- monoclinic ZrO2 in P2_1/c, pair made of Mg incorporated on the Zr sublattice and F incorporated on the O sublattice (Mg_Zr–F_O), charge 0, spin 1/2, on the O site with 3 Zr at a mean 2.09 Å, about C1 symmetry, nucleus: O with 2 Zr at 2.01 to 2.02 Å and 1 Mg at 2.15 Å, 2.73 Å from the atom with the most spin: PBEsol on HSE06 geometries (remark: this charge is never the stable one) isotropic ¹⁷O hyperfine coupling a -5.40 MHz, axial ¹⁷O hyperfine coupling b (A∥ = a + 2b) -12.5 MHz, quadrupole coupling eQVzz/h of ¹⁷O 1.32 MHz, net spin on the atom (in its Voronoi cell) 0.081 electrons
- beta-Ga2O3 in C2/m, pair made of C incorporated on the O sublattice and Be incorporated on the Ga sublattice (C_O–Be_Ga), charge 0, spin 1/2, on the Ga site with 4 O at a mean 1.84 Å and the O site with 3 Ga at a mean 1.87 Å, about C1 symmetry, nucleus: O with 1 Be at 1.67 Å and 3 Ga at 2.00 to 2.09 Å, 2.8 Å from the atom with the most spin: r²SCAN on HSE06 geometries (remark: this charge is never the stable one; in a test radical the isotropic part was over 25% off the all-electron value) isotropic ¹⁷O hyperfine coupling a -15.3 MHz, axial ¹⁷O hyperfine coupling b (A∥ = a + 2b) -4.74 MHz
- alpha-Al2O3 in R-3c, pair made of a H interstitial and La incorporated on the Al sublattice (H_i–La_Al), charge 0, spin 1/2, about C1 symmetry, nucleus: O with 3 Al at 1.86 to 1.92 Å, 1 H at 2.01 Å and 1 La at 2.49 Å, 2.01 Å from the atom with the most spin: HSE06 (remark: this charge is never the stable one) isotropic ¹⁷O hyperfine coupling a -51.4 MHz, axial ¹⁷O hyperfine coupling b (A∥ = a + 2b) -13.4 MHz, quadrupole coupling eQVzz/h of ¹⁷O 2.96 MHz, field-gradient asymmetry η 0.79, net spin on the atom (in its Voronoi cell) 0.073 electrons, net s spin on the atom (in its PAW sphere) 0.006 electrons
- ferroelectric orthorhombic HfO2, pair made of an O vacancy and Si incorporated on the Hf sublattice (V_O–Si_Hf), charge -1, spin 1/2, on the O site with 3 Hf at a mean 2.10 Å, about C1 symmetry, nucleus: O with 3 Hf at 2.05 to 2.11 Å, 3.01 Å from the atom with the most spin: HSE06 (remark: the electron may be partly the host's own) isotropic ¹⁷O hyperfine coupling a -10.7 MHz, axial ¹⁷O hyperfine coupling b (A∥ = a + 2b) -1.49 MHz, quadrupole coupling eQVzz/h of ¹⁷O 1.69 MHz, field-gradient asymmetry η 0.63, net spin on the atom (in its Voronoi cell) 0.022 electrons, net s spin on the atom (in its PAW sphere) 0.001 electrons
- ordered Hf0.5Zr0.5O2 in Pc, S incorporated on the O sublattice (S_O), polar orthorhombic phase, Hf and Zr in alternate (001) planes, charge -1, spin 1/2, on the O site with 1 Hf and 2 Zr at a mean 2.11 Å, about C1 symmetry, nucleus: O with 2 Zr at 2.13 to 2.14 Å and 2 Hf at 2.15 to 2.20 Å, 2.13 Å from the atom with the most spin: r²SCAN on HSE06 geometries (remark: in a test radical the isotropic part was over 25% off the all-electron value) isotropic ¹⁷O hyperfine coupling a -2.99 MHz, axial ¹⁷O hyperfine coupling b (A∥ = a + 2b) -5.44 MHz
- alpha-quartz SiO2 in P3221, B on Si's site next to interstitial Li, charge -1, spin 1/2, about C1 symmetry, nucleus: O with 2 Si at 1.60 to 1.70 Å, 1.7 Å from the atom with the most spin: HSE06 (remark: this charge is never the stable one) isotropic ¹⁷O hyperfine coupling a -128 MHz, axial ¹⁷O hyperfine coupling b (A∥ = a + 2b) -20.6 MHz, quadrupole coupling eQVzz/h of ¹⁷O -4.47 MHz, field-gradient asymmetry η 0.55, net spin on the atom (in its Voronoi cell) 0.144 electrons, net s spin on the atom (in its PAW sphere) 0.014 electrons
- HfSiO4 in I41/amd, Y on Hf's site next to interstitial H, charge -1, spin 1/2, about C1 symmetry, nucleus: O with 1 Si at 1.63 Å, 1 Hf at 2.09 Å and 1 Y at 2.41 Å, 1.9 Å from the atom with the most spin: HSE06 (remark: this charge is never the stable one) isotropic ¹⁷O hyperfine coupling a -59.4 MHz, axial ¹⁷O hyperfine coupling b (A∥ = a + 2b) -24.0 MHz, quadrupole coupling eQVzz/h of ¹⁷O -3.25 MHz, field-gradient asymmetry η 0.28, net spin on the atom (in its Voronoi cell) 0.136 electrons, net s spin on the atom (in its PAW sphere) 0.008 electrons
- ZrSiO4 in I41/amd, P on Si's site, charge -2, spin 1/2, about C1 symmetry, nucleus: O with 2 Zr at 1.92 to 2.02 Å, 2.67 Å from the atom with the most spin: PBEsol on HSE06 geometries (remark: this charge is never the stable one) isotropic ¹⁷O hyperfine coupling a -23.4 MHz, axial ¹⁷O hyperfine coupling b (A∥ = a + 2b) -2.19 MHz, quadrupole coupling eQVzz/h of ¹⁷O 1.14 MHz, net spin on the atom (in its Voronoi cell) 0.027 electrons